Computed values

According to r²SCAN, a dilute Si impurity in tantalum gallium nitride Ta2GaN [P63/mmc] has a solution energy of Si on the N site of 3.00 eV, an enthalpy of solution of Si substituting for N at the solubility limit of 3.99 eV and a volume change per Si atom substituting for N of 13.5 Å3.